Simulation summary

Task: estimate the DFT (PBE) result for Al2GaInSc4O12 (space group R3).
Answer: electron effective mass 0.49 m0

Q: What does vdW-DF-C09 give for Al3YPN3 (space group Cm)?
A: The electron effective mass is 0.34 m0.

Task: estimate the mBJ result for TiZrBa2O6 (space group Fm-3m).
Answer: electron effective mass 0.81 m0

Q: What does DFT (PBE) give for Nb4Li3NaO12 (space group R3)?
A: The electron effective mass is 2.34 m0.

Task: estimate the DFT (LDA) result for Si3Ge2Sn (space group Imm2) (remark: doubtful: the gap is so narrow that the bands may be inverted).
Answer: electron effective mass 0.25 m0

Task: estimate the DFT (LDA) result for Al2BeO4 (space group P2_1/m).
Answer: electron effective mass 0.46 m0

Q: What does RPBE give for GaAl2Sc3N6 (space group C2/m)?
A: The electron effective mass is 0.25 m0.

Task: estimate the vdW-DF-cx result for Y7LaO8H8 (space group P4mm).
Answer: electron effective mass 0.57 m0

Task: estimate the DFT (PBEsol) result for Pb3SnCs4I12 (space group Im-3m).
Answer: electron effective mass 0.13 m0

When SnO2 (rutile, P42/mnm) is measured, the electron mass is 0.24 m_e.
Q: What does DFT (PBE) give for pyrite-type SnO2 (space group Pa-3)?
A: The electron effective mass is 0.11 m0.

Q: What does DFT (PBE) give for AlGaYN3 (space group Cm)?
A: The electron effective mass is 0.22 m0.

Q: What does mBJ give for Ca6N2AsP (space group Pmn2_1)?
A: The electron effective mass is 0.53 m0.